Computed values

RPBE//rev-vdW-DF2 run on reaction Sc(N(CH3)2)3* → Sc(CH3NCH2)(N(CH3)2)2* + H* on Al/Sc-terminated Al3Sc(111) precovered with 5.4 C2H5 per nm², 2.03 nm² cell (remark: the barrier may be too high, as the path starts above the reactants' lowest state; it binds differently on the clean surface) finished: ΔEa,app (covered − clean), with gas-phase reference states = 2.09 eV
r²SCAN run on diamond cubic Si, pair made of substitutional selenium and substitutional sulfur, in its lowest form at each charge finished: (+2/+1) defect level above the top of the valence band = 0.43 eV, dε(+2/+1)/dP, referenced to the VBM = -9 meV/GPa, pressure coefficient of the (+2/+1) transition level relative to the conduction band, as depth below the CBM = -9 meV/GPa
HSE run on a Si vacancy near the interface of HfO2/SiO2 on Si0.75Ge0.25(001) strained to Si, 7.3 Å into the Si0.75Ge0.25 from interface 4, the lower (001) face of Si0.75Ge0.25 against SiO2, at a site bonded to 1 Ge + 3 Si (remark: one site in one model) finished: net magnetic moment (spin only) in charge state -2 = 0.00 Bohr magnetons, shortest Si-Ge distance across the vacancy in charge state -2 = 2.64 Å
r2SCAN+rVV10 run on a shorted capacitor of wurtzite Ga0.67Sc0.33N (0001) between Ni-ended NiAl(001) electrodes, 8 cation planes thick, ordered alloy with zigzag chains of the rarer cation, CsCl-type NiAl strained to fit the film, abrupt single-domain model, planes counted from the interface that the polarization points away from (remark: not checked against measurements) finished: avg. cation Bader charge, cation plane no. 7 = 1.69 e, avg. cation Bader charge, cation plane no. 8 = 1.43 e
PBEsol on HSE06 geometries run on bixbyite In2O3 [Ia-3], Cd on In's site, charge +1, spin 1, on the In site with 6 O at a mean 2.19 Å, about C2 symmetry, nucleus: In with 6 O at 2.15 to 2.27 Å, 2.27 Å from the atom with the most spin, mean of 2 alike (remark: a lower, rearranged state exists) finished: quadrupolar coupling constant CQ of ¹¹⁵In = 154 MHz, N↑ − N↓ in the atom's Voronoi cell = -0.004 electrons
GGA-PBEsol run on polar Pca2₁ phase of HfO₂ with 6.25 cat.% Lu and compensating vacancies on 1.56% of O sites, (001) film at -2% biaxial strain, one quasi-random Hf30Lu2O63 cell, single domain, axis 1 the long one and 3 along the polarization as counted from fluorite (remark: not checked against measurements) finished: e33 = -0.68 C m⁻², e31 = -0.66 C m⁻², e32 = -1.34 C m⁻², e15 = 0.01 C m⁻², e24 = 0.79 C m⁻²
r2SCAN ΔSCF run on monoclinic HfO2(010) between TiN(001) electrodes with 7.5 more O per nm², N atom (bonded to 4 Ti at 1.97 to 2.21 Å; 2.4 Å from the defect's centre; 0.5 Å into the electrode from the electrode's outer plane) at interstitial F (0.6 Å outside the electrode's outer plane) in a stack (remark: atoms' shifts narrowly missed their lab check; one small model of the interface; includes a wider rearrangement of the stack; atoms move off their sites) finished: N 1s CEBE (zero at EF, scale calibrated to one measured line) = 395.55 eV, N 1s binding energy shift with respect to the average peak position within the electrode without the defect = -1.52 eV
r2SCAN+rVV10 on rev-vdW-DF2 geometries run on bare TiC(100), ordered monolayer of the thiol C12H26S (R-SH → RS* + ½ H2, R = dodecyl), 5.36 molecules per nm², 1 per cell (remark: not checked against measurements) finished: grafting energy per molecule from the vapour onto the ungrafted surface (favourable when negative) = -1.60 eV, work function of the bare surface = 4.54 eV